DFT results

[DFT-r2SCAN] Mn-Rh-Cu compound MnRh6Cu (P4/mmm, no. 123): magnitude of e²qQ/h at the Cu site = 0.754 MHz, highest pure quadrupole resonance frequency of copper = 0.377 MHz
[DFT-r2SCAN] SrGeO3 (P21/c): magnitude of e²qQ/h at the Ge site = 39.8 MHz, highest pure quadrupole resonance frequency of germanium = 6.45 MHz
[DFT-r2SCAN] zirconium nickel germanide Zr2Ni6Ge (P-3m1, no. 164): magnitude of e²qQ/h at the Ni site = 9.87 MHz, highest pure quadrupole resonance frequency of nickel = 5.38 MHz, electric field gradient Vzz at Ge = -5.57 ×10²¹ V/m², η of the EFG at Ge = 0.00, magnitude of e²qQ/h at the Ge site = 26.4 MHz, highest pure quadrupole resonance frequency of germanium = 4.40 MHz
[DFT-r2SCAN] Ca4GeP (P4/mmm, no. 123): magnitude of e²qQ/h at the Ge site = 4.71 MHz, highest pure quadrupole resonance frequency of germanium = 0.785 MHz, electric field gradient Vzz at P = -0.27 ×10²¹ V/m², η of the EFG at P = 0.00
[DFT-r2SCAN] Ba-Ni-Zn compound BaNiZn3 (Cmcm, no. 63): magnitude of e²qQ/h at the Ni site = 15.9 MHz, highest pure quadrupole resonance frequency of nickel = 7.95 MHz
[r2SCAN+U] MnLi4GeO6 (C2, no. 5): magnitude of e²qQ/h at the Ge site = 4.50 MHz, highest pure quadrupole resonance frequency of germanium = 0.739 MHz
[DFT-r2SCAN] MgNaRbP2O7 (Cmc2_1, no. 36): magnitude of e²qQ/h at the Na site = 2.25 MHz, highest pure quadrupole resonance frequency of sodium = 1.18 MHz, electric field gradient Vzz at Mg = 0.95 ×10²¹ V/m², η of the EFG at Mg = 0.08, magnitude of e²qQ/h at the Mg site = 4.55 MHz, highest pure quadrupole resonance frequency of magnesium = 1.36 MHz
[r2SCAN+rVV10] rubidium potassium tin chloride RbKSnCl4 (I4mm, no. 107): magnitude of e²qQ/h at the K site = 2.02 MHz, highest pure quadrupole resonance frequency of potassium = 1.01 MHz, electric field gradient Vzz at Sn = -1.51 ×10²¹ V/m², η of the EFG at Sn = 0.00
[r2SCAN+U] terbium zinc manganese oxide Tb2ZnMnO6 (P2_1/c, no. 14): magnitude of e²qQ/h at the Mn site = 10.8 MHz, highest pure quadrupole resonance frequency of manganese = 3.19 MHz
[DFT-r2SCAN] lanthanum manganese nickel silicide La2MnNiSi4 (Amm2, no. 38): magnitude of e²qQ/h at the Ni site = 0.737 MHz, highest pure quadrupole resonance frequency of nickel = 0.417 MHz
[DFT-r2SCAN] La-Ni-Pd-Al compound LaNiPdAl (P6_3mc, no. 186): magnitude of e²qQ/h at the Ni site = 15.0 MHz, highest pure quadrupole resonance frequency of nickel = 7.49 MHz, electric field gradient Vzz at Pd = 11.4 ×10²¹ V/m², η of the EFG at Pd = 0.00, magnitude of e²qQ/h at the Pd site = 183 MHz, highest pure quadrupole resonance frequency of palladium = 54.8 MHz
[DFT-r2SCAN] copper magnesium rhodium fluoride CuMgRhF6 (P4_2nm, no. 102): magnitude of e²qQ/h at the Mg site = 3.44 MHz, highest pure quadrupole resonance frequency of magnesium = 1.01 MHz, electric field gradient Vzz at Rh = 3.55 ×10²¹ V/m², η of the EFG at Rh = 0.32
[DFT-r2SCAN] Ti-V-Ag compound Ti2VAg (P4/mmm, no. 123): magnitude of e²qQ/h at the V site = 6.85 MHz, highest pure quadrupole resonance frequency of vanadium = 1.47 MHz, electric field gradient Vzz at Ag = -9.97 ×10²¹ V/m², η of the EFG at Ag = 0.00
[DFT-r2SCAN] strontium gold zinc silicide Sr2Au6ZnSi (R-3m, no. 166): magnitude of e²qQ/h at the Zn site = 17.4 MHz, highest pure quadrupole resonance frequency of zinc = 5.21 MHz, electric field gradient Vzz at Si = 2.18 ×10²¹ V/m², η of the EFG at Si = 0.01
[r2SCAN+rVV10] rubidium lithium mercury bromide RbLi3Hg4Br12 (R32, no. 155): magnitude of e²qQ/h at the Li site = 0.012 MHz, highest pure quadrupole resonance frequency of lithium = 0.006 MHz
[DFT-r2SCAN] Ta4CoB (P4/mcc): magnitude of e²qQ/h at the Co site = 3.19 MHz, highest pure quadrupole resonance frequency of cobalt = 0.683 MHz, electric field gradient Vzz at B = 1.20 ×10²¹ V/m², η of the EFG at B = 0.00, magnitude of e²qQ/h at the B site = 1.18 MHz, highest pure quadrupole resonance frequency of boron = 0.590 MHz
[DFT-r2SCAN] LaZrCu2 (P4/mmm): magnitude of e²qQ/h at the Zr site = 32.5 MHz, highest pure quadrupole resonance frequency of zirconium = 9.76 MHz, electric field gradient Vzz at Cu = -2.02 ×10²¹ V/m², η of the EFG at Cu = 0.00, magnitude of e²qQ/h at the Cu site = 10.7 MHz, highest pure quadrupole resonance frequency of copper = 5.37 MHz
[DFT-r2SCAN] Ba-Sr-Mg compound BaSrMg (I4mm, no. 107): magnitude of e²qQ/h at the Sr site = 8.38 MHz, highest pure quadrupole resonance frequency of strontium = 1.40 MHz, electric field gradient Vzz at Mg = 0.20 ×10²¹ V/m², η of the EFG at Mg = 0.00, magnitude of e²qQ/h at the Mg site = 0.981 MHz, highest pure quadrupole resonance frequency of magnesium = 0.294 MHz
[DFT-r2SCAN] Sr-Zn-Bi compound Sr3Zn3Bi (P6_3/m, no. 176): magnitude of e²qQ/h at the Bi site = 441 MHz, highest pure quadrupole resonance frequency of bismuth = 73.5 MHz
[DFT-r2SCAN] LiBeAs (P4/nmm): magnitude of e²qQ/h at the Be site = 0.077 MHz, highest pure quadrupole resonance frequency of beryllium = 0.038 MHz, electric field gradient Vzz at As = 0.075 ×10²¹ V/m², η of the EFG at As = 0.00, magnitude of e²qQ/h at the As site = 0.566 MHz, highest pure quadrupole resonance frequency of arsenic = 0.283 MHz
[DFT-r2SCAN] Rh2LaB2N (I4/mmm, no. 139): magnitude of e²qQ/h at the N site = 0.300 MHz, highest pure quadrupole resonance frequency of nitrogen = 0.225 MHz
[DFT-r2SCAN] MgBeH4 (I41/amd): magnitude of e²qQ/h at the Be site = 0.228 MHz, highest pure quadrupole resonance frequency of beryllium = 0.114 MHz, electric field gradient Vzz at H = 1.05 ×10²¹ V/m², η of the EFG at H = 0.43, magnitude of e²qQ/h at the H site = 0.073 MHz, highest pure quadrupole resonance frequency of hydrogen = 0.062 MHz
[r2SCAN+rVV10] C6H4BClF3NO2 (C2/c, no. 15): magnitude of e²qQ/h at the N site = 4.08 MHz, highest pure quadrupole resonance frequency of nitrogen = 3.16 MHz, electric field gradient Vzz at Cl = 34.5 ×10²¹ V/m², η of the EFG at Cl = 0.19, magnitude of e²qQ/h at the Cl site = 68.2 MHz, highest pure quadrupole resonance frequency of chlorine = 34.3 MHz
[r2SCAN+rVV10] C10H7NS (P-1, no. 2): magnitude of e²qQ/h at the S site = 29.1 MHz, highest pure quadrupole resonance frequency of sulfur = 15.8 MHz
[DFT-r2SCAN] Sc-Mg-Pt compound Sc2MgPt2 (Immm, no. 71): magnitude of e²qQ/h at the Mg site = 17.9 MHz, highest pure quadrupole resonance frequency of magnesium = 5.13 MHz
[DFT-r2SCAN] LaGa3Ge (Cmcm): magnitude of e²qQ/h at the Ge site = 21.8 MHz, highest pure quadrupole resonance frequency of germanium = 3.45 MHz
[DFT-r2SCAN] V2MnCoIr2Ga2 (P-4m2): magnitude of e²qQ/h at the Mn site = 3.01 MHz, highest pure quadrupole resonance frequency of manganese = 0.902 MHz, electric field gradient Vzz at Co = 0.18 ×10²¹ V/m², η of the EFG at Co = 0.00, magnitude of e²qQ/h at the Co site = 1.81 MHz, highest pure quadrupole resonance frequency of cobalt = 0.388 MHz
[DFT-r2SCAN] Ta-Cr-Co compound Ta2Cr3Co (R-3m, no. 166): magnitude of e²qQ/h at the Cr site = 5.12 MHz, highest pure quadrupole resonance frequency of chromium = 2.61 MHz, electric field gradient Vzz at Co = -4.12 ×10²¹ V/m², η of the EFG at Co = 0.00, magnitude of e²qQ/h at the Co site = 41.9 MHz, highest pure quadrupole resonance frequency of cobalt = 8.97 MHz
[r2SCAN+rVV10] LiRa2AlS4 (P21/m): magnitude of e²qQ/h at the Al site = 1.17 MHz, highest pure quadrupole resonance frequency of aluminum = 0.317 MHz
[DFT-r2SCAN] manganese ruthenium silicide MnRuSi2 (Pmma, no. 51): magnitude of e²qQ/h at the Ru site = 5.75 MHz, highest pure quadrupole resonance frequency of ruthenium = 1.68 MHz
[DFT-r2SCAN] Ti-Zn-Bi compound Ti6ZnBi (P-6m2, no. 187): magnitude of e²qQ/h at the Bi site = 48.3 MHz, highest pure quadrupole resonance frequency of bismuth = 8.06 MHz
[DFT-r2SCAN] calcium lanthanum carbide CaLaC4 (C2/m, no. 12): magnitude of e²qQ/h at the La site = 65.0 MHz, highest pure quadrupole resonance frequency of lanthanum = 13.9 MHz